Computed values

According to MS1, a sheet of ZrPtSSe3 in Pm (1 layer) (remark: doubtful) has an ionization energy of 5.56 eV.
At the N12 level, the (010) surface of InAl2P3 in Cc (11.9 Å film) shows an ionization energy of 5.34 eV.
According to DFT-LDA, neutral V<sub>I</sub> (site 1 of 2) in a sheet of zirconium iodide (ZrI<sub>2</sub>) (calculated in a cell of 36 atoms) has an ionization energy of 3.78 eV.
According to GGA-PBEsol, a (001)-oriented slab of nickel platinum fluoride (Ni<sub>2</sub>PtF<sub>8</sub>) (slab thickness of about 8 Å, indexed in the ordered cell, F atoms nearest the surface replaced with Br) has an ionization energy of 5.72 eV.
According to GGA-PBEsol, Cl<sub>F</sub> in a sheet of ZrP<sub>2</sub>O<sub>6</sub>F<sub>2</sub> (sublattice concentration 1/6) (remark: doubtful) has an ionization energy of 7.76 eV.
At the HSE level, a (100) slab of cesium calcium manganese chloride (CsCaMnCl<sub>6</sub>) in C2 (10.4 Å slab) shows an ionization energy of 7.92 eV.
According to r2SCAN+D3(BJ), a 2D form of BiSeBr in P6<sub>3</sub>mc (2-layer-thick film) (remark: doubtful) has an ionization energy of 6.76 eV.
According to SCAN+rVV10, a (101) slab of scandium aluminum nitride (ScAlN<sub>2</sub>) in P4/nmm (11.5 Å slab) has an ionization energy of 3.17 eV.
According to r²SCAN, the (010) RbHS surface in P2<sub>1</sub>/m (20.2 Å slab) has an ionization energy of 4.84 eV.
According to r²SCAN, the (11-20) Y<sub>3</sub>ScC<sub>2</sub>Se<sub>2</sub> surface in P3m1 (7.3 Å slab) has an ionization energy of 3.71 eV.
According to GGA-PBEsol, a (100) slab of sodium gallium iodide (Na<sub>4</sub>GaI<sub>5</sub>) in C2/m (6.6 Å slab) has an ionization energy of 4.87 eV.
According to r²SCAN, the (001) Pb<sub>5</sub>Se<sub>4</sub>Te surface in I4/mmm (15.4 Å slab) has an ionization energy of 4.45 eV.